Simulation summary

| crystal | space group | system | method | remark | result |
|---|---|---|---|---|---|
| Ta2ZnN4 | No. 227 | - | PBEsol | - | formation energy -0.89 eV per atom |
| V3HfP2 | No. 107 | biaxially strained by -1.5% in the (110) plane | r2SCAN | without LO-TO splitting | highest zone-center phonon frequency 445 cm⁻¹ |
| Ti2RuAl5 | Cmmm | - | HSE06 | doubtful: it includes the strain energy of another functional's geometry | formation energy -0.52 eV per atom |
| CdCl3 | No. 5 | - | N12 | doubtful: it relaxed to a cell whose proportions differ from the given one's by over 8% | highest zone-centre vibration of the computed cell 285.8 cm⁻¹ |
| BAl3P3Sb | No. 38 | - | HSE06 | - | formation energy -0.39 eV per atom |
| Mo2VTa3 | No. 123 | - | r2SCAN | - | volume 16.3 Å³ per atom |
| 1T-titanium diselenide | - | - | r2SCAN | - | density of states within about 0.2 eV of the Fermi level 0.225 states/eV per atom; mean Fermi velocity 3.226 10⁵ m/s |
| Al6PAs2Sb3 | No. 156 | ε_biax = +1.5% in the (0001) plane, all other strains zero | r2SCAN | - | mean distance to the nearest neighbour 2.526 Å; shortest distance from As to its first shell of neighbours 2.482 Å; longest distance from As to its first shell of neighbours 2.553 Å |